DFT (r2SCAN) run on Ba2Mg4PbSn3 [P-4m2] finished: mass per unit volume = 5.257 g/cc, mean nearest-neighbor separation = 3.057 Å, lattice parameter along the a axis = 4.925 Å, c lattice constant = 12.18 Å, mean distance between the lead site and the 4 closest atoms = 2.965 Å
DFT (r2SCAN) run on Ag2CdSnSe3Te [Ama2] finished: mass per unit volume = 5.696 g/cc, mean nearest-neighbor separation = 2.613 Å, lattice parameter along the a axis = 8.696 Å, cell length b = 8.659 Å, c lattice constant = 12.57 Å
DFT-PBEsol run on ZnSe (zinc selenide) [P63/mmc] finished: mass per unit volume = 6.489 g/cc, mean nearest-neighbor separation = 2.643 Å, lattice parameter along the a axis = 3.749 Å, c lattice constant = 6.068 Å, mean distance between the zinc site and the 8 closest atoms = 2.741 Å [experiment: ZnSe (F-43m): density 5.26 g/cm³ (300 K)]
DFT (r2SCAN) run on Zr2VAg [P4/mmm] finished: mass per unit volume = 7.382 g/cc, mean nearest-neighbor separation = 2.881 Å, lattice parameter along the a axis = 3.237 Å, c lattice constant = 7.326 Å, mean distance between the vanadium site and the 8 closest atoms = 2.828 Å
hybrid DFT (HSE06) run on Sr2LaO3F [P4/nmm] finished: mass per unit volume = 4.671 g/cc, mean nearest-neighbor separation = 2.297 Å, lattice parameter along the a axis = 4.506 Å, c lattice constant = 13.35 Å, mean distance between the lanthanum site and the 5 closest atoms = 2.306 Å
DFT (r2SCAN) run on CoInAl2 [Cmcm] finished: mass per unit volume = 5.948 g/cc, mean nearest-neighbor separation = 2.497 Å, lattice parameter along the a axis = 3.721 Å, cell length b = 9.029 Å, c lattice constant = 7.568 Å, mean distance between the indium site and the 13 closest atoms = 2.966 Å
DFT (r2SCAN) run on Hg6Se5Te [P-3m1] finished: mass per unit volume = 9.742 g/cc, mean nearest-neighbor separation = 2.876 Å, lattice parameter along the a axis = 4.096 Å, c lattice constant = 20.25 Å, mean distance between the mercury site and the 6 closest atoms = 2.906 Å
DFT-PBEsol run on CeNiCd [P-62m] finished: mass per unit volume = 8.736 g/cc, mean nearest-neighbor separation = 2.767 Å, lattice parameter along the a axis = 7.290 Å, c lattice constant = 3.857 Å, mean distance between the nickel site and the 9 closest atoms = 2.842 Å
DFT (r2SCAN) run on Lu4P3Bi [Pm-3m] finished: mass per unit volume = 8.893 g/cc, mean nearest-neighbor separation = 2.860 Å, lattice parameter along the a axis = 5.719 Å, mean distance between the lutetium site and the 6 closest atoms = 2.860 Å
DFT (r2SCAN) run on Mg2Zn3STe4 [R3m] finished: mass per unit volume = 4.567 g/cc, mean nearest-neighbor separation = 2.586 Å, lattice parameter along the a axis = 4.310 Å, c lattice constant = 53.38 Å, mean distance between the magnesium site and the 4 closest atoms = 2.738 Å
DFT-PBEsol run on Hg3Zn3Se5Te [P3m1] finished: mass per unit volume = 6.871 g/cc, mean nearest-neighbor separation = 2.539 Å, lattice parameter along the a axis = 4.203 Å, c lattice constant = 20.86 Å, mean distance between the mercury site and the 4 closest atoms = 2.636 Å
DFT-PBEsol run on LuLa3O [Pm-3m] finished: mass per unit volume = 7.749 g/cc, mean nearest-neighbor separation = 2.744 Å, lattice parameter along the a axis = 5.069 Å, mean distance between the lutetium site and the 12 closest atoms = 3.584 Å